DFT results

| Compound | Space group | System | Method | Result |
|---|---|---|---|---|
| Hf$_{2}$TiS$_{4}$Se$_{2}$ | - | two-dimensional crystal | r2SCAN meta-GGA | E$_{vac}$ − E$_{VBM}$ 6.10 eV |
| intermetallic ScMnPb | P4/nmm | - | MACE-MPA-0 (machine-learned potential) | Voigt–Reuss–Hill shear modulus 25.13 GPa; aggregate Young's modulus Y (VRH) 66.21 GPa; elastic stiffness c11 88.10 GPa; elastic stiffness c12 44.43 GPa; elastic stiffness c13 43.27 GPa; elastic stiffness c33 107.9 GPa |